Computed values

OsB2/SiGe (110) by DFT-r2SCAN => interfacial energy 1.15 J/m²
cubic RuSi (100)/cubic BaSe (100) by r2SCAN+rVV10 => work of separation W_sep 1.58 J/m², shortest nearest-neighbour distance across the interface 2.54 Å, interface dipole 1.32 eV